Computed values

Formula  Space group  Case  Method  Result
CoNi4Ag3  #65  -  HISS  density of states within about 0.2 eV of the Fermi level 0.281 states/eV per atom; spin polarisation near the Fermi level -8.25 %; largest spin moment on one atom 2.024 μB
Hf2Mn2N  #65  lattice fixed to that of Hf2Ti2N  DFT (PBEsol)  longitudinal speed of sound in a polycrystal 3.709 km/s; transverse speed of sound in a polycrystal 2.474 km/s; elastic Debye temperature 318.3 K